ordered In0.25Ga0.75Te (I422)
functional: HSE
calculated band gap: 0.34 eV

BaAl2Si2O8 (P-3)
functional: DD-r2SCANH with spin-orbit coupling
calculated band gap: 9.09 eV

orthorhombic InS
functional: DD-r2SCANH with spin-orbit coupling
calculated band gap: 2.01 eV
experimental value: band gap = 2.07 eV (β, orthorhombic, indirect)

Sn4SbTe3 (I4/mmm)
functional: optB86b-vdW
calculated band gap: 0.00 eV

Tb5GeTe4 (I4/m)
functional: r2SCAN+rVV10
remark: 4f levels left out
calculated band gap: 0.00 eV

ordered ZnTe0.2Se0.8 (P3m1)
functional: HSE
calculated band gap: 1.46 eV

Y2GaTe (R-3m)
functional: HSE
calculated band gap: 0.00 eV

Ra2Sn (Pnma)
functional: HSE
calculated band gap: 0.24 eV